* amorphous In-Ga-O with In:Ga = 1:5, Ga atom (bonded to 4 O at 1.83 to 1.88 Å) (the higher in coupling of 2 such), quenched structure 6, no defects: r2SCAN with semicore states (remark: such values missed their lab check; a learned potential made the glass) ⁷¹Ga quadrupolar coupling constant C_Q 18.6 MHz
* amorphous Ga2O3, Ga atom (bonded to 4 O and 1 H; to 5 O without the defect; 1.81 Å from the defect) at an O vacancy with one H 2.6 Å away (charge -1; as H on metal; the missing O was bonded to 4 Ga; the metals nearest to the vacant site are Ga at 1.5 Å, Ga at 1.8 Å, Ga at 2.3 Å, Ga at 2.3 Å and Ga at 3.3 Å): r²SCAN (remark: such values missed their lab check; a learned potential made the glass; metals trap two of the electrons) ⁷¹Ga quadrupolar coupling constant C_Q -12.9 MHz, quadrupolar asymmetry 0.64
* amorphous Ga-Zn-O with Ga:Zn = 5:1, Ga atom (bonded to 4 O; 3.11 Å from the defect) at interstitial H (charge -1; as H on metal; nearest metals Ga at 1.6 Å, Ga at 1.7 Å, Ga at 2.8 Å, Ga at 3.0 Å and Ga at 3.1 Å): r²SCAN (remark: such values missed their lab check; a learned potential made the glass; usually not the lowest form at this charge) ⁷¹Ga quadrupolar coupling constant C_Q 22.5 MHz, quadrupolar asymmetry 0.13
* amorphous Ga-Zn-O with Ga:Zn = 2:1, Ga atom (bonded to 4 O at 1.84 to 1.87 Å), quenched structure 7, no defects: r2SCAN with semicore states (remark: such values missed their lab check; a learned potential made the glass) ⁷¹Ga quadrupolar coupling constant C_Q -16.9 MHz
* amorphous In-Ga-Zn oxide (In:Ga:Zn = 2:3:1), Ga atom (bonded to 5 O; 2.64 Å from the defect) at an O vacancy holding two H (charge +2; as one H on metal and a hydroxyl; the missing O was bonded to 2 In and 2 Ga; nearest metals Ga at 1.9 Å, Ga at 2.4 Å, In at 2.5 Å, In at 3.0 Å and In at 3.4 Å): r²SCAN (remark: such values missed their lab check; a learned potential made the glass) ⁷¹Ga quadrupolar coupling constant C_Q 17.4 MHz, quadrupolar asymmetry 0.23
* amorphous In-Ga-O with In:Ga = 1:2, Ga atom (bonded to 4 O; 3.80 Å from the defect) at an O vacancy holding one H (charge +1; as H on metal; the missing O was bonded to 1 In and 2 Ga; nearest metals Ga at 1.7 Å, In at 2.0 Å, Ga at 2.6 Å, Ga at 3.3 Å and In at 3.4 Å): HSE06 on r2SCAN geometries (remark: such values missed their lab check; a learned potential made the glass) ⁷¹Ga quadrupolar coupling constant C_Q 9.8 MHz
* amorphous oxide with a metal composition of In:Ga:Zn = 1:4:1, Ga atom (bonded to 4 O; 3.09 Å from the defect) at interstitial H (charge -1; as H on metal; nearest metals Ga at 1.7 Å, Zn at 1.8 Å, Ga at 2.8 Å, Ga at 3.0 Å and Ga at 3.1 Å): r²SCAN (remark: such values missed their lab check; a learned potential made the glass; usually not the lowest form at this charge) ⁷¹Ga quadrupolar coupling constant C_Q 13.9 MHz, quadrupolar asymmetry 0.89
* amorphous In-Ga-O with In:Ga = 1:1, Ga atom (bonded to 4 O; 3.55 Å from the defect) at an O vacancy holding one H (charge +1; as H on metal; the missing O was bonded to 1 In and 2 Ga; nearest metals Ga at 1.9 Å, Ga at 1.9 Å, In at 2.4 Å, In at 3.4 Å and Ga at 3.5 Å): r²SCAN (remark: such values missed their lab check; a learned potential made the glass) ⁷¹Ga quadrupolar coupling constant C_Q -25.3 MHz, quadrupolar asymmetry 0.87